Relaxed structures from a DFT study of the aqueous cleavage of the Ti-O bond of Ti(OSiH3)2(OH)-OSiH3 (a cluster model of a silicate of Ti) by HF with H3O⁺; 3 further explicit waters, its parts already together

They can include metastable forms and fragments. Learned potentials proposed many of the starting structures.

The reactants' complex (1 F, 20 H, 8 O, 3 Si and 1 Ti atoms, charge +1, singlet), relaxed in B3LYP-D4 in a continuum of water:
33
pbc="F F F"
O -0.52 -0.874 1.325
Ti 0.113 -0.607 -0.594
O 0.993 0.947 -0.908
Si 2.128 1.774 -1.802
O 0.408 -1.831 -1.878
Si 0.024 -2.668 -3.254
O -1.572 -0.145 -1.015
Si -3.152 0.06 -1.436
F 1.763 1.873 3.103
O -2.137 1.057 2.18
O 1.623 -0.815 2.896
O 1.92 -1.433 0.303
O 0.125 2.468 1.446
H -1.22 -0.234 1.641
H 2.616 2.903 -0.976
H 1.492 2.283 -3.039
H 3.247 0.866 -2.144
H 0.059 -4.12 -2.958
H 1.015 -2.342 -4.306
H -1.336 -2.276 -3.701
H -3.221 0.861 -2.682
H -3.855 0.779 -0.344
H -3.789 -1.261 -1.65
H 1.76 0.137 3.102
H -2.981 1.222 1.727
H 0.173 -0.923 2.042
H -2.345 1.06 3.129
H 1.814 -1.316 3.704
H 1.059 2.135 2.391
H 2.092 -2.37 0.121
H 2.048 -1.296 1.276
H -0.731 2.043 1.696
H 0.388 2.04 0.607

The products' complex (1 F, 20 H, 8 O, 3 Si and 1 Ti atoms, charge +1, singlet), relaxed in B3LYP-D4 in a continuum of water:
33
pbc="F F F"
O -2.506 -0.122 -1.453
Ti -1.258 0.77 0.082
O 0.098 1.193 1.182
Si 1.386 2.065 1.732
O -1.542 2.355 -0.75
Si -1.107 3.371 -1.975
O 1.472 -2.014 1.147
Si 2.084 -2.098 2.69
F -2.688 0.837 1.205
O -2.65 -2.765 -0.959
O 2.632 -0.615 -0.831
O -1.022 -1.259 0.627
O 0.178 0.319 -1.436
H -3.335 0.341 -1.653
H 1.353 2.088 3.213
H 1.298 3.449 1.204
H 2.645 1.433 1.268
H -1.39 2.731 -3.283
H -1.898 4.619 -1.854
H 0.339 3.689 -1.882
H 1.129 -2.924 3.461
H 3.427 -2.729 2.683
H 2.189 -0.747 3.296
H 3.078 -1.12 -1.53
H -0.146 -0.179 -2.203
H -2.71 -1.09 -1.393
H -2.325 -3.399 -1.62
H 3.261 0.075 -0.562
H 1.986 -1.531 0.448
H -0.098 -1.585 0.807
H -1.513 -1.96 0.138
H -3.447 -3.169 -0.578
H 1.082 -0.031 -1.218

An intermediate (1 F, 20 H, 8 O, 3 Si and 1 Ti atoms, charge +1, singlet), relaxed in B3LYP-D4 in a continuum of water:
33
pbc="F F F"
O 1.251 -1.633 0.585
Ti -0.724 -0.858 0.877
O 0.025 0.268 2.069
Si 0.596 1.763 2.474
O -0.266 0.446 -0.722
Si -1.358 1.436 -1.541
O -2.39 -0.142 0.807
Si -3.621 0.702 1.509
F -1.097 -2.293 1.928
O 2.056 0.242 -1.835
O 3.478 -0.123 0.473
O -1.107 -2.138 -0.79
O 0.725 -2.083 -2.68
H 1.411 -2.265 -0.133
H 0.17 2.077 3.858
H 2.078 1.76 2.4
H 0.056 2.778 1.537
H -2.431 0.614 -2.135
H -0.574 2.113 -2.598
H -1.916 2.424 -0.596
H -4.399 -0.209 2.384
H -4.499 1.25 0.448
H -3.058 1.812 2.318
H 0.402 -1.99 -3.589
H 2.723 0.194 -1.109
H 2.061 -1.062 0.643
H 2.315 0.981 -2.406
H 3.571 0.627 1.084
H 4.321 -0.602 0.517
H -1.286 -3.069 -0.586
H -0.45 -2.125 -1.554
H 0.666 0.388 -1.127
H 1.27 -1.282 -2.512

An intermediate (1 F, 20 H, 8 O, 3 Si and 1 Ti atoms, charge +1, singlet), relaxed in B3LYP-D4 in a continuum of water:
33
pbc="F F F"
O 0.756 -1.864 1.504
Ti -0.792 -1.102 0.235
O -1.785 -0.563 1.649
Si -3.179 -0.224 2.461
O -1.731 -0.339 -1.103
Si -2.339 0.999 -1.853
O 0.33 0.659 0.555
Si 0.14 1.738 1.837
F -1.384 -2.817 0.132
O 3.179 -0.967 0.973
O 2.456 1.01 -0.875
O 0.678 -1.558 -1.252
O 1.33 0.159 -3.218
H 1.699 -1.556 1.332
H -4.093 0.539 1.574
H -3.826 -1.494 2.872
H -2.856 0.585 3.661
H -1.424 1.411 -2.946
H -2.468 2.106 -0.875
H -3.668 0.665 -2.418
H -1.205 2.344 1.763
H 0.328 1.03 3.119
H 1.186 2.769 1.653
H 2.194 0.824 -1.807
H 3.786 -1.64 0.628
H 1.822 -0.207 -3.971
H 3.079 -0.307 0.252
H 1.143 0.814 -0.037
H 2.834 1.903 -0.862
H 0.829 -0.952 -2.024
H 1.555 -1.858 -0.966
H 0.637 0.719 -3.604
H 0.788 -2.828 1.61

An intermediate (1 F, 20 H, 8 O, 3 Si and 1 Ti atoms, charge +1, singlet), relaxed in B3LYP-D4 in a continuum of water:
33
pbc="F F F"
O 0.933 -1.568 0.787
Ti -0.918 -0.904 -0.151
O -1.616 -0.786 1.52
Si -1.717 -0.081 3.003
O -2.344 -0.378 -1.148
Si -3.222 -0.221 -2.528
O -0.161 0.916 -0.135
Si -1.029 2.313 -0.307
F -1.149 -2.717 -0.453
O 3.006 -0.539 -1.709
O 2.296 1.201 0.105
O 0.31 -1.066 -1.961
O 2.311 0.089 2.488
H 1.63 -1.894 0.197
H -3.094 0.428 3.214
H -1.395 -1.083 4.049
H -0.754 1.047 3.091
H -4.305 0.768 -2.306
H -3.818 -1.532 -2.888
H -2.354 0.242 -3.639
H -2.198 2.321 0.607
H -0.137 3.449 0.034
H -1.508 2.478 -1.702
H 2.48 0.856 1.029
H 3.479 -0.2 -2.487
H 3.1 -0.246 2.945
H 3.516 -1.31 -1.41
H 1.246 1.089 -0.009
H 2.696 0.55 -0.555
H 0.241 -1.932 -2.393
H 1.277 -0.868 -1.907
H 1.81 0.59 3.153
H 1.387 -1.011 1.464

The reactants' complex (1 F, 20 H, 8 O, 3 Si and 1 Ti atoms, charge +1, singlet), relaxed in B3LYP-D4 in a continuum of water:
33
pbc="F F F"
O -0.228 0.024 3.381
Ti 0.084 0.079 -0.818
O 0.991 1.491 -1.517
Si 1.924 2.221 -2.654
O 0.443 -1.153 -2.103
Si 1.557 -2.188 -2.735
O -1.641 0.505 -1.202
Si -2.928 1.455 -0.815
F 1.73 -1.294 2.78
O -0.103 1.304 0.972
O -0.654 -1.465 0.453
O 1.934 -0.545 0.17
O -2.466 -1.093 2.416
H -0.247 0.444 4.256
H 1.357 3.555 -2.971
H 1.957 1.394 -3.887
H 3.305 2.386 -2.137
H 2.868 -1.507 -2.88
H 1.086 -2.636 -4.069
H 1.712 -3.367 -1.848
H -4.004 1.22 -1.809
H -2.538 2.886 -0.842
H -3.432 1.11 0.538
H -0.062 -2.155 0.79
H -0.131 0.906 1.876
H 0.92 -0.784 3.085
H 0.538 2.031 1.011
H -1.354 -1.321 1.143
H -2.904 -1.887 2.764
H 1.901 -0.815 1.117
H 2.667 0.086 0.094
H -1.103 -0.42 3.235
H -3.179 -0.467 2.205
